Lu2ScGa9 (#164); PET-MAD-S 1.6 (machine-learned potential); min. optical phonon freq. at Γ (imag. as negative): 72.96 cm^-1
BiSbS3 (#160); PBE+D3(BJ); min. optical phonon freq. at Γ (imag. as negative): 49.44 cm^-1
TiWO2 (#174); PET-OMat-S (machine-learned potential); min. optical phonon freq. at Γ (imag. as negative): -154.2 cm^-1
orthorhombic BaTiO3, +1.2% biaxial strain parallel to (100); SevenNet-l3i5 (machine-learned potential); min. optical phonon freq. at Γ (imag. as negative): 137.4 cm^-1
C (#227), -0.5% biaxial strain parallel to (111); r2SCAN+D3(BJ); min. optical phonon freq. at Γ (imag. as negative): 1334 cm^-1
half-Heusler TiNiGe (F-43m); PW91; min. optical phonon freq. at Γ (imag. as negative): 233.5 cm^-1; mean electronic dielectric constant ε∞: 22.59; orientationally averaged refractive index in the long-wavelength limit: 4.753; birefringence (ne − no): 0.000
Cs3BrI2 (I4/mmm); SevenNet-l3i5 (machine-learned potential); min. optical phonon freq. at Γ (imag. as negative): 12.08 cm^-1
ZrSiC2 (#160); DFT (PBEsol); min. optical phonon freq. at Γ (imag. as negative): 128.5 cm^-1
Na2TaNbO6 (#146), +1.5% biaxial strain parallel to (0001); DFT (PBE); min. optical phonon freq. at Γ (imag. as negative): 61.79 cm^-1
CaGa2P2 (#194); PBE+D3; min. optical phonon freq. at Γ (imag. as negative): 51.05 cm^-1
TiO2 (Pnma); DFT (PBEsol); min. optical phonon freq. at Γ (imag. as negative): 22.54 cm^-1
vacancy-ordered double perovskite K2PtBr6 (#225); DFT (PBE); min. optical phonon freq. at Γ (imag. as negative): -26.52 cm^-1; birefringence (ne − no): 0.000